Calculated properties

When rhombohedral TaNiBa2O6 [R-3m] (compare: mixture) is calculated with DFT (LDA), the calculated band gap in LDA is 0.38 eV.